We ran r2SCAN meta-GGA on a (010)-oriented surface of Ni13 Pd2 (No. 2) and found that its work function is 4.48 eV.
When a (301)-oriented surface of Li8 Mg1 (No. 139) is calculated with r2SCAN meta-GGA, the work function is 3.29 eV.
We ran r2SCAN meta-GGA on a (001)-oriented surface of B2 Fe2 Ga1 (No. 141) and found that its work function is 4.79 eV.
When a (0001)-oriented surface of N21 Na6 Ti14 (No. 147) is calculated with r2SCAN meta-GGA, the work function is 1.42 eV.
We ran r2SCAN meta-GGA on a (310)-oriented surface of C16 Zr2Ni (spin polarisation off) and found that its work function is 3.60 eV.
When a (001)-oriented surface of Ni1 Si1 V1 (No. 62) is calculated with r2SCAN meta-GGA, the work function is 4.19 eV.
When a (01-12)-oriented surface of Au2 Zn1 (No. 164) is calculated with r2SCAN meta-GGA, the work function is 4.69 eV.
When the (01-12) surface of Ti3W10C13 (R-3m) is calculated with r2SCAN meta-GGA, the work function is 4.76 eV.
We ran r2SCAN meta-GGA on a (0001)-oriented surface of N20 Sc9 Zr10 (No. 166) and found that its work function is 6.74 eV.
When a (001)-oriented surface of Au1 La2 (No. 62) is calculated with DFT (PBEsol), the work function is 2.68 eV.
When a (112)-oriented surface of Co1 Ga5 Sm1 (No. 123) (spin polarisation off) is calculated with r2SCAN meta-GGA, the work function is 4.13 eV.
When a (131)-oriented surface of Sc6 Se5 Si1 (No. 12) is calculated with r2SCAN meta-GGA, the work function is 3.10 eV.